DFT results

Within r2SCAN+rVV10, GaAs(110) covered by La2BiO2(103) is found to have a shortest interfacial contact distance of 1.95 Å and an interface dipole potential step ΔV of -1.22 eV.